Computed values

PBEsol gives La2Zn2AsSbO2 (P4mm) (ε_biax = +0.8% in the (001) plane) (remark: without LO-TO splitting) an ω_max(Γ) of 396 cm⁻¹.